formula	space group	system	method	result
potassium silver magnesium telluride KAgMgTe2	P3m1	temperature: 300	r²SCAN+rVV10	mean free path above which phonons carry half of the heat at room temperature (Boltzmann transport, r²SCAN) 16.0 nm
Nb3SbS6	Cm	temperature: 300	DFT (r2SCAN)	mean free path above which phonons carry half of the heat at room temperature (Boltzmann transport, r²SCAN) 41.8 nm
Li2UO4	Pbam	temperature: 300	DFT (r2SCAN)	mean free path above which phonons carry half of the heat at room temperature (Boltzmann transport, r²SCAN) 29.0 nm
titanium sulfide TiS3	P2_1/m	-	r²SCAN+rVV10	mean free path above which phonons carry half of the heat at room temperature (Boltzmann transport, r²SCAN) 32.8 nm; average lattice thermal conductivity κ_L at room temperature without isotope scattering (Boltzmann transport equation, r2SCAN) 8.57 W m-1 K-1; 4-phonon to total scattering rate ratio for heat-carrying modes (phonon BTE, r2SCAN, 300 K) 11 %; largest principal value of the lattice thermal conductivity tensor at room temperature from r²SCAN with van der Waals interactions 16.1 W m-1 K-1